First-principles data

r²SCAN gives a F-for-O substitution adjacent to the O vacancy in magnesia (MgO) (Fm-3m, no. 225) (defect charge of +1) (remark: such values missed their lab check, which had only other elements; the frozen core may make Mg's shifts 10 to 20% too large) an initial-state E_B(defective) − E_B(pristine) for Mg 2p, averaged over 2 atoms 1.6 Å from the defect center of 0.69 eV, an initial-state Mg 2p core-level binding energy shift relative to the pristine crystal, averaged over 2 atoms at 2.6 Å from the defect center (lower value of 2 inequivalent site types at that distance) of 0.35 eV, an initial-state ΔE_B(Mg 2p) w.r.t. perfect crystal (avg. of 2 atoms at r = 2.6 Å from defect center, higher-valued of 2 site types at this r) of 0.69 eV, an initial-state Mg 2p core-level binding energy shift relative to the pristine crystal, averaged over 2 atoms at 3.4 Å from the defect center (lower value of 2 inequivalent site types at that distance) of 0.35 eV and an initial-state ΔE_B(Mg 2p) w.r.t. perfect crystal (avg. of 2 atoms at r = 3.4 Å from defect center, higher-valued of 2 site types at this r) of 0.66 eV.